Computed values

We ran DFT-r2SCAN on N3Si3Ti4Y2 [No. 15] and found that its mean atomic volume is 14 Å³/atom.